Calculated properties

CaO (Fm-3m), in tension along [110], other stresses relaxed
functional: DFT (r2SCAN)
remark: past the first instability in r2SCAN
distance between the Ca-O neighbours that the load stretches most (at 17.5% tensile strain): 2.598 Å
distance between the Ca-O neighbours that the load stretches most (at 20% tensile strain): 2.633 Å
distance between the Ca-O neighbours that the load stretches most (at 22.5% tensile strain): 2.669 Å
distance between the Ca-O neighbours that the load stretches most (at 25% tensile strain): 2.705 Å
distance between the Ca-O neighbours that the load stretches most (at 27.5% tensile strain): 2.742 Å
distance between the Ca-O neighbours that the load stretches most (at 30% tensile strain): 2.780 Å

Ir(Me-amd)(CO)2 adsorbed on Ir(111) precovered with 6.2 CN per nm², 1.61 nm² cell, Me-amd: N,N'-dimethylacetamidinate
functional: RPBE//rev-vdW-DF2
remark: the same calculation in rev-vdW-DF2 missed its lab check on clean surfaces; the layer rearranges into a higher form than its reference, and a lower one may exist; the search may have missed a lower arrangement of the layer; it binds differently on the clean surface
change in adsorption energy from the clean surface (positive if weaker): -1.55 eV

bilayer WSSe along the AbA BcB → AbA CaC sliding path (bottom layer S-W-Se, top layer Se-W-S, read upward), at -4% biaxial strain, sites lettered from the bottom, anions in capitals
functional: optB86b-vdW
remark: the same calculation in r2SCAN+rVV10 missed its lab check; sensitive to the choice of valence shells
width of a shear domain wall (Frenkel-Kontorova model): 5.29 nm

gas-phase reaction [Be(OMe)2]2 → 2 Be(OMe)2
functional: a collision-limit estimate on CCSD(T)//PBE0-D3(BJ)
remark: not checked against measurements
log10 of an upper bound on the high-pressure rate constant in s⁻¹ (200 °C): -5.1
log10 of an upper bound on the high-pressure rate constant in s⁻¹ (300 °C): -0.5
log10 of an upper bound on the high-pressure rate constant in s⁻¹ (400 °C): 2.6

H₃PO₄-mediated Si–N bond hydrolysis in Si(OH)₃–N(CH₃)SiH₃ (SiCN cluster model) in water, 3 further explicit waters, etchant at 1 mol/L, associative path
functional: ωB97M-V/SMD//B3LYP-D4
remark: this method missed its lab check; in ωB97M-V/SMD it lies below a neighboring minimum, so is no barrier from that side
Gibbs energy of the second transition state relative to the separated reactants (H transfer, 25 °C): 12.9 kJ/mol
Gibbs energy of the third transition state relative to the separated reactants (Si-N breaks, 25 °C): 18.1 kJ/mol

a free-standing (201) film of 8 cation layers cut from antipolar orthorhombic (Pbca) HfO2, indexed on a 10.0 × 5.2 × 5.0 Å cell, with 6 H2O taken up on each face per 74 Å² cell
functional: r2SCAN+rVV10
remark: not checked against measurements
mean bond length in cation layer 1 (counted from the surface, mean of both faces): 2.106 Å
mean bond length in cation layer 2 (counted from the surface, mean of both faces): 2.133 Å
mean bond length in cation layer 3 (counted from the surface, mean of both faces): 2.132 Å
mean bond length in cation layer 4 (counted from the surface, mean of both faces): 2.133 Å

gaseous SeCl(NEtMe), name: chloro(ethylmethylamido)selenium
functional: binary-encounter-Bethe (BEB) theory on G0W0 levels//ωB97X-D3(BJ)
remark: not checked against measurements
electron energy at the peak of the ionization cross section: 69 eV

zircon-type ZrSiO₄, phosphorus-for-silicon substitution (P_Si), net spin 1 μB at charge -2 and 0 μB at charge -3, in a metastable form at charge -2
functional: DD-r2SCAN
remark: it has rearranged away from the named sites; one charge is never the lowest (negative U); such values missed their lab check
vertical emission energy if radiative (electron capture at charge -2): 0.22 eV
vertical photoionization energy (electron release from charge -3): 3.42 eV
vertical emission energy if radiative (hole capture at charge -3): 4.26 eV
vertical photoionization energy (hole release from charge -2): 7.46 eV

unmodified tantalum (110), ordered monolayer of the alkyne C10H18 (R-C≡CH → RCC* + ½ H2, R = octyl), 4.35 molecules per nm², 1 per cell
functional: BEEF-vdW on rev-vdW-DF2 geometries
remark: not checked against measurements
reaction energy per molecule (from the uncoated surface and the gas, negative if favourable): -4.11 eV
work function of the uncoated surface: 5.01 eV

(101) surface of α-cristobalite SiO₂ with 4.9 Q³ silanols/nm², band of the Si-O stretch of O bonded to Si and Sn (mixed with the Sn-O stretch of O bonded to Si and Sn; one mode per cell) at the reacting site after the step O-SiMe3* + Sn(NMe2)4 → O-Sn(NMe2)3* + SiMe3(NMe2) (earlier: SiMe3(NMe2) binds at O-H and loses NMe2 as HNMe2), 1.6 nm² cell
functional: r2SCAN+rVV10
remark: not checked against measurements; the product may have lower forms
infrared intensity (per cell, field normal to the surface): 230 km/mol

amorphous GeO2, reaction Ge-O + HCl → Ge-Cl + H-O of one molecule with one Ge-O bond, at one 1.74 Å bond picked for a low product, with the attacked Ge bonded to 4 O, and the leaving O to 2 Ge at an angle of 136° to the bond
functional: r2SCAN on r2SCAN+rVV10 geometries
remark: barely checked against measurements; a learned potential made the glass; probably about 0.2 eV too low, to judge by coupled cluster on molecules; the attacked bond doesn't fully break
transition-state energy (relative to the free gas and the empty glass): 0.45 eV
activation barrier (from the molecule's lowest state beside the bond): 0.70 eV

monoclinic ZrO2 (P21/c), Mo on Zr's site, charge +1, spin 1/2, about C1 symmetry, nucleus: O with 1 Mo at 2.09 Å and 3 Zr at 2.19 to 2.34 Å, 2.09 Å from the atom with the most spin
functional: PBEsol on HSE06 geometries
isotropic ¹⁷O hyperfine coupling a: 0.82 MHz
axial ¹⁷O hyperfine coupling b (A∥ = a + 2b): -5.57 MHz
quadrupole coupling eQVzz/h of ¹⁷O: -2.63 MHz
net spin on the atom (in its Voronoi cell): 0.038 electrons

orthorhombic Sb₂Se₃, tantalum-for-antimony substitution (Ta_Sb), on the 4c site with 5 Se neighbours at a mean 2.84 Å
functional: G₀W₀@r2SCAN + r2SCAN+rVV10 relaxation energies
remark: spin-orbit coupling matters here, and is left out; less sure for a partly filled d or f shell; not converged with the cell's size; not checked against measurements
transition level above valence band (+2/+1): 1.13 eV

amorphous InGaZnO_x (In/Ga/Zn molar ratio 2/3/1), Ga atom (bonded to 4 O; 3.43 Å from the defect) at an O vacancy holding one H (charge +1; as H on metal; the missing O was bonded to 2 In and 2 Ga; nearest metals Ga at 1.9 Å, Ga at 2.4 Å, In at 2.4 Å, In at 2.8 Å and In at 3.4 Å)
functional: LAK on r2SCAN geometries
remark: such values missed their lab check; a learned potential made the glass
quadrupole coupling C_Q of ⁷¹Ga: 11.7 MHz

TiSi (Pnma), Pᵢ migration
functional: r2SCAN+rVV10 on rescaled r2SCAN geometries
remark: not checked against measurements
migration barrier for diffusion along [010] (without zero-point energy): 1.47 eV
migration barrier for diffusion along [010] (with zero-point energy from r2SCAN): 1.46 eV

ScAl₃ (Pm-3m), vacancy-mediated migration of cadmium, on Al's site, paired with a vacancy of Al
functional: DFT (r2SCAN)
Bader charge of Cd (in the lowest state): -0.89 e
magnetic moment of Cd (in the lowest state): 0 μB
relaxation volume (in the lowest state): 4.6 Å³
shortest Cd-Al distance (in the lowest state): 2.85 Å
shortest Cd-Sc distance (in the lowest state): 2.92 Å

corundum (Al₂O₃), vacancy–carbon defect pair (V_Al–C_Al), charge +2, spin 2, about C1 symmetry, nucleus: Al with 6 O at 1.83 to 2.01 Å, 1.86 Å from the atom with the most spin
functional: DD-PBE0 on HSE06 geometries
remark: the ground state is unsure; the isotropic part lacks core polarization
isotropic ²⁷Al hyperfine coupling a: -7.38 MHz
axial ²⁷Al hyperfine coupling b (A∥ = a + 2b): 0.33 MHz

Ru (P6₃/mmc), (0001) cleavage with Pb replacing Ru atoms at the fracture plane, 3.95 Pb per nm² or 1 per 4 primitive cells of the plane, neutral cell, cut between atomic planes 2.13 Å apart
functional: DFT (r2SCAN)
remark: not checked against measurements; r2SCAN probably overstates the clean faces' magnetism
change in the rigid work of separation per Pb atom (from the pure crystal's): -2.58 eV
peak traction (in rigid separation): 29.4 GPa
relative change in the peak traction (from the pure crystal's): -25.8 %

CaF₂ (Fm-3m), hydrogen interstitial (Hᵢ), charge -1, Oh symmetry
functional: RPBE at r2SCAN's lattice
mean distance from H to 8 F neighbours (for the defect's H): 2.500 Å

zinc-blende Ge₀.₅Si₀.₅, platinum interstitial (Ptᵢ), ordered model, neutral, 1e20 defects/cm³
functional: HSE06 (partly with r2SCAN force constants) + T-matrix and Boltzmann transport
remark: the same calculation in r2SCAN missed its lab check; may not be converged in the phonon mesh; from a small supercell, whose images affect the defect strongly; the real, disordered material conducts heat much less well; rough, as an atom is too loosely held to be harmonic
lattice thermal conductivity at 200 K: 38.5 W/(m K)
lattice thermal conductivity at 400 K: 24.9 W/(m K)
lattice thermal conductivity at 600 K: 20.0 W/(m K)

CH₃CH₂I* dissociation to CH₂CH₂I* and H* on the Mo(110) surface at a Cp precoverage of 2.3 nm⁻², 1.75 nm² cell
functional: optB88-vdW//rev-vdW-DF2
remark: the same calculation in rev-vdW-DF2 missed its lab check on clean surfaces' barriers; the saddle is mainly another motion than the bond's breaking; further bonds break past the saddle; the top lies below the separated reactants or products
activation barrier from the adsorbed reactant: 0.10 eV

reactant complex of the gas-phase ligand exchange SiF4 + Si(CH3)3(N(CH3)2) → SiF3N(CH3)2 + SiF(CH3)3, singlet
functional: PBE0-D3(BJ)//ωB97X-D3(BJ)
remark: not checked against measurements
enthalpy at 298 K relative to the separated reactants: -27.0 kJ/mol

amorphous In-Ga oxide (In:Ga = 1:2), In atom (bonded to 6 O at 2.09 to 2.37 Å), defect-free, quenched sample 4
functional: LAK on r2SCAN geometries
remark: such values missed their lab check, which had only other elements; a learned potential made the glass
quadrupole coupling C_Q of ¹¹⁵In: -298 MHz

VC (Fm-3m), V_C–F complex, F next to 6 V and 12 C, including the vacancy's formation, F taken from HF with release of H2, removed C referred to the pure element
functional: PBEsol on rescaled r2SCAN geometries
remark: not checked against measurements; run without spin, though r2SCAN would give the crystal moments
solution energy (without zero-point energy): -0.04 eV
solution energy (with zero-point energy from r2SCAN): -0.11 eV